Simulation summary

At the DFT (r2SCAN) level, H_i in LaIr2B2 in Fddd shows a binding energy for single-H insertion of -0.61 eV, an excess volume of the cell with one added H atom over the pristine cell of 2.7 Å3 and a Δμ_tot of the cell upon incorporation of a single H atom of 0.00 Bohr magnetons.